Computed values

## MoW₃S₆Se₂ (space group Cm), -1.6% [001] uniaxial strain
DFT (r2SCAN) results
hole effective mass (harmonic mean over directions): 0.704 mₑ

## CuGaSTe (space group I2₁2₁2₁)
DFT-PBE results
remark: doubtful: the gap is so narrow that the bands may be inverted
hole effective mass (harmonic mean over directions): 0.101 mₑ

## HgBr (space group I4/mmm), +0.8% [100] uniaxial strain
DFT (r2SCAN) results
remark: doubtful
hole effective mass (harmonic mean over directions): 0.718 mₑ

## GaAlSb₂ (space group P4̄m2)
DFT-PBEsol results
hole effective mass (harmonic mean over directions): 0.092 mₑ
G_Hill: 29.99 GPa
Young's modulus (Voigt–Reuss–Hill average): 75.71 GPa
elastic constant C11: 98.64 GPa
elastic constant C12: 21.79 GPa

## GeSiO₄ (space group P2₁), at 6 GPa
DFT-PBE results
hole effective mass (harmonic mean over directions): 1.861 mₑ

## YGaAl₂N₄ (space group Pm), lattice parameters set to InGaAl₂N₄ values
DFT (LDA) results
hole effective mass (harmonic mean over directions): 2.472 mₑ

## BaSrTi₂O₆ (space group Pm), (001) plane strained biaxially by +2.4%, remaining dimensions unchanged
DFT-PBE results
remark: doubtful
hole effective mass (harmonic mean over directions): 1.317 mₑ

## Y₂CdS₄ (space group I4̄2d)
DFT-PBE results
hole effective mass (harmonic mean over directions): 0.904 mₑ

## InGa3Al2N6 (space group Cm), -1% biaxial strain in the (001) plane
mBJ results
remark: doubtful
hole effective mass (harmonic mean over directions): 0.830 mₑ

## LiBS₂ (space group P3m1), -1% [0001] uniaxial strain
DFT (LDA) results
hole effective mass (harmonic mean over directions): 0.882 mₑ
E(ε) − E(0): 0.660 meV per atom
uniaxial stress (tension positive): -1.334 GPa

## TiCSi₂O₈ (space group P3)
DFT-PBE results
remark: doubtful
hole effective mass (harmonic mean over directions): 1.928 mₑ

## Ga₄Se₃S (space group R3m)
PBE+D3(BJ) results
hole effective mass (harmonic mean over directions): 0.262 mₑ

## Hf₃TiO₈ (space group Cmmm)
DFT (r2SCAN) results
remark: doubtful
hole effective mass (harmonic mean over directions): 0.697 mₑ

## ZrTiO₄ (space group P4̄m2), at 4 GPa
RPBE results
remark: doubtful
hole effective mass (harmonic mean over directions): 1.173 mₑ

## InGaAlP₃ (space group Imm2)
DFT-PBEsol results
hole effective mass (harmonic mean over directions): 0.231 mₑ
G_Hill: 42.11 GPa
Young's modulus (Voigt–Reuss–Hill average): 107.2 GPa
Poisson's ratio from the Hill-averaged bulk and shear moduli: 0.273
empirically estimated Vickers hardness: 6.358 GPa

## InScF6 (space group P-3m1), on the lattice of YScF6
DFT-PBEsol results
remark: doubtful
hole effective mass (harmonic mean over directions): 5.568 mₑ

## Ba₃ZrSn₂O₉ (space group Pmmm), lattice parameters set to Pb₃ZrSn₂O₉ values
DFT (r2SCAN) results
hole effective mass (harmonic mean over directions): 1.853 mₑ

## MgSe (space group P6₃mc)
DFT (r2SCAN) results
hole effective mass (harmonic mean over directions): 0.631 mₑ

## CdSnO₃ (space group C2/m), -2.4% biaxial strain parallel to (100)
DFT-PBEsol results
remark: doubtful
hole effective mass (harmonic mean over directions): 0.944 mₑ

## SnGeSi₂O₈ (space group P3)
r2SCAN+D3(BJ) results
remark: doubtful
hole effective mass (harmonic mean over directions): 2.594 mₑ

## GaVO₄ (space group Cmmm), lattice parameters set to AlVO₄ values
LAK results
hole effective mass (harmonic mean over directions): 1.659 mₑ

## CdZnTe2 (space group R3m), +1% uniaxial strain along [11-20]
DFT-PBE results
hole effective mass (harmonic mean over directions): 0.152 mₑ
E(ε) − E(0): 0.396 meV per atom
uniaxial stress (tension positive): 0.436 GPa

## beta-Ge₃N₄ (space group P6₃/m), +1.5% [11̄00] uniaxial strain
DFT-PBE results
remark: doubtful
hole effective mass (harmonic mean over directions): 5.715 mₑ

## Y₃Al₂BN₆ (space group P3m1)
DFT-PBE results
hole effective mass (harmonic mean over directions): 3.436 mₑ